Crystal	Symmetry	System	Functional	Remark	Result
Pb4CdTe5	#12	at 6 GPa	GFN1-xTB (tight binding)	-	volume 28 Å³ per atom
C16H14IN3S2	#1	-	HSE06+D3(BJ)	doubtful: it includes the strain energy of another functional's geometry	formation energy 0.0 eV per atom
TiMoS4	#187	(0001)-plane biaxial strain: +2%	GFN1-xTB (tight binding)	doubtful: it relaxed to a cell whose proportions differ from the given one's by over 8%	volume 18 Å³ per atom
SO2	Aea2	+1.6% uniaxial strain along [100], other dimensions held	HSE06+D3	-	calculated band gap 4.5 eV